Calculated properties

Q: What does RPBE//rev-vdW-DF2 give for the reaction Si2H6* → 2 SiH3* on Ni/Si-terminated NiSi(111) precovered with 2.6 Si per nm² (1.16 nm² cell) (remark: not checked against measurements)?
A: The reaction energy E_rxn, non-interacting separate adsorbates is -0.98 eV.

Task: estimate the rev-vdW-DF2 result for the reaction SiH3I* → SiH2I* + H* on Si/Ti-terminated C54-TiSi2(131) (axes a < b < c) (remark: not checked against measurements).
Answer: reaction energy E_rxn, non-interacting separate adsorbates -0.46 eV

Task: estimate the r2SCAN+rVV10 result for the reaction O-H* + MoO2Cl2 → O-MoO2Cl* + HCl at a full inhibitor layer of (3-aminopropyl)triethoxysilane (bound by APTES + H* → SiC7H18NO2* + C2H6O; 1.4 per nm²), less one molecule per cell, on a-SiO2 slab with 4.1 surface OH per nm² (1.45 nm² cell) (remark: not checked against measurements; one patch of a glass that a learned potential made; the slab has a lower form).
Answer: ΔETS (vs. separated reactants) -0.03 eV, activation energy from the adsorbed state 1.20 eV, adsorbed-product state energy with respect to the isolated reactants -0.57 eV and ΔE_rxn (separated reactants → separated products) -0.24 eV

Q: What does PBEsol + transition-state theory with r2SCAN vibrations give for hexagonal Al5W [P6322, no. 182] (0.2 at.% excess W) (remark: the same calculation in r2SCAN missed its lab check on diffusion in compounds; a lower path may exist)?
A: The Ea(W, ⊥ c, 300 °C) for net transport, non-tracer is 2.82 eV, the lg(D⊥c/(cm²/s)) of W, net-transport non-tracer diffusivity, T = 100 °C is -41.6, the lg(D⊥c/(cm²/s)) of W, net-transport non-tracer diffusivity, T = 300 °C is -28.3 and the lg(D⊥c/(cm²/s)) of W, net-transport non-tracer diffusivity, T = 400 °C is -24.7.

Q: What does HSE06 on r2SCAN geometries give for an O atom (bonded to 1 In, 1 Ga and 1 Zn; 3.47 Å from the defect) at an O vacancy holding one H (charge +1; as H on metal; the missing O was bonded to 2 In and 1 Ga; nearest metals In at 2.0 Å, In at 2.1 Å, Ga at 3.0 Å, In at 3.3 Å and Zn at 3.3 Å) in a-InGaZnO (In:Ga:Zn = 1:2:1) (remark: such values missed their lab check; a learned potential made the glass)?
A: The ¹⁷O C_Q is 5.39 MHz.

Q: What does PBE0-D3(BJ) give for the gas-phase reaction GaPh3 → GaPh2 + Ph?
A: The Ga-C bond length to the leaving ligand in the reactant is 1.947 Å, the cumulative Wiberg-Mayer bond order of the leaving ligand to the remaining fragment is 0.88, the relaxed force constant (1/compliance constant) of the scissile bond is 244 N/m, the Bader charge of the leaving ligand in the reactant is -0.45 e and the electronic bond dissociation energy without fragment relaxation is 383 kJ mol⁻¹.

Q: What does optB88-vdW//rev-vdW-DF2 give for the elementary step Si3H8* + * → SiH3SiH2* + SiH3* on tetragonal WSi2(112) with Si termination (remark: the same calculation in rev-vdW-DF2 missed its lab check)?
A: The reaction barrier measured from the adsorbed reactant is 0.62 eV and the ETS relative to the gas-phase reactant is -0.02 eV.

Q: What does ωB97M-V/SMD//B3LYP-D4 with 12 explicit outer waters and a learned potential's vibrations give for the aqueous conversion of [MoCl(OH)4(H2O)]⁻ (octahedral, triplet) to [MoCl(OH)4]⁻ (trigonal bipyramidal, triplet) (balanced by liquid water) (remark: not checked against measurements; unsure by about 10 kJ/mol)?
A: The standard Gibbs energy change at 25 °C is 17.0 kJ mol⁻¹.